Computed values

A film, in (010) orientation, of InTi5 (ca. 12 Å thick, outermost titanium exchanged for niobium) was studied in GGA-PBEsol, where its near-Fermi-level density of states (DOS, window half-width ≈ 0.2 eV) equals 1.447 states/eV per atom.